Formula	Symmetry	Case	Theory	Remark	Result
Ti3Ga3Al2	Pmmm, no. 47	-	HSE06	-	volume 15.6 Å³ per atom
TiCrNb16	C2/m, no. 12	-	r²SCAN	-	density 8.325 g/cm³; mean distance to the nearest neighbour 2.785 Å; lattice constant a 10.36 Å; lattice constant b 9.819 Å; lattice constant c 6.573 Å; β of the conventional cell 108.8 °
Na6CrFeSi2C2O14	Pm, no. 6	applied [010]–[100] shear of +2.25%	r²SCAN+rVV10	not the ground state	magnetic moment 0.31 μB per atom
MnRhPtNi	Pmmm, no. 47	-	OFR2	doubtful: it includes the strain energy of another functional's geometry	formation energy -0.23 eV per atom
La4PSe3	I4/mmm	-	PBEsol	without LO-TO splitting	highest zone-center phonon 258 cm⁻¹
Ba2AlGaSn2H2	P3m1, no. 156	uniaxially strained by +0.75% along [0001]	GLLB-SC	-	hole mass (harmonic mean over directions) 0.107 m_e
Rh2Al2Si	P-3m1, no. 164	-	HSE06	-	lowest optical phonon at the zone centre (negative if imaginary) 194.6 cm⁻¹
LiHfRhGe	F-43m, no. 216	-	vdW-DF-C09	-	bulk modulus 149 GPa